Calculated properties

formula & symmetry & case & theory & remark & result & measured \\
\hline
PtS$_{2}$ & Pnnm, #58 & (001) surface, 7.4 Å film & GGA-PBEsol & - & VBM depth below vacuum 4.7 eV & - \\
orthorhombic F$_{2}$Pb & - & (010) surface, 7.7 Å film & RPBE & - & VBM depth below vacuum 6.4 eV & - \\
W3Mo & Cmmm & - & PET-OMat-S (machine-learned potential) & - & ΔE$_{f}$ 0.0 eV per atom & - \\
GeNiPt & Pmmn, #59 & (100) surface, 9.8 Å film & GGA-PBEsol & - & vacuum work function 4.8 eV & - \\
C$_{4}$NbSi$_{3}$ & P3m1, #156 & Ga$_\text{Nb}$, 1 in 4 & DFT-LDA & doubtful: it includes the strain energy of another functional's geometry & substitutional energy 0.1 eV & - \\
C$_{2}$Na$_{2}$Pt & P-3m1, #164 & (11-20) surface, 4.5 Å film & SCAN & doubtful: it includes the strain energy of another functional's geometry & specific surface energy 0.5 J m⁻² & - \\
Al$_{8}$GaInP$_{10}$ & Pm, #6 & - & GGA-PBE & - & theoretical band gap 1.4 eV & - \\
TaSTe & I-4m2 & (001) surface, 15.7 Å film & vdW-DF2 & - & density of electronic states g(E) within roughly 0.2 eV on either side of the Fermi level 0.516 states/eV per atom & - \\
2H-SSeW & - & nanosheet, 1 layer & DFT-LDA & doubtful & CBM depth below vacuum 3.6 eV & - \\
rutile F$_{2}$Zn & P4$_{2}$/mnm, #136 & (001) surface, 4.8 Å film & GGA-PBE & - & theoretical band gap 3.8 eV & bulk F2Zn (P42/mnm): band gap 7.0 eV \\
Ge$_{2}$Si$_{2}$TiV & C2, #5 & (100) surface, 6.3 Å film & SevenNet-0 (machine-learned potential) & - & specific surface energy 1.2 J m⁻² & - \\
LiLu4AlSe8 & F-43m & - & GGA-PBEsol & doubtful & theoretical width of the largest electronic gap close to E$_{F}$ 0.597 eV; theoretical HOMO-LUMO gap 0.597 eV & - \\
W12TaMo & P-1 & - & GGA-PBE & doubtful: it includes the strain energy of another functional's geometry & ΔE$_{f}$ 0.0 eV per atom & - \\
Ag$_{2}$BaS$_{4}$Ti & I222, #23 & (010) surface, 3.5 Å film & rev-vdW-DF2 & doubtful: it includes the strain energy of another functional's geometry & specific surface energy 0.4 J m⁻² & - \\
Al$_{8}$N$_{5}$P$_{3}$ & P3m1, #156 & Pb$_\text{Al}$ (site 5 of 8), 4.17% Pb & WC & - & density of electronic states g(E) within roughly 0.4 eV on either side of the Fermi level 0.058 states/eV per atom & - \\
NbO & Pm-3m & neutral Nb vacancy, 24-atom cell & r²SCAN & - & density of electronic states g(E) within roughly 0.4 eV on either side of the Fermi level 0.333 states/eV per atom & - \\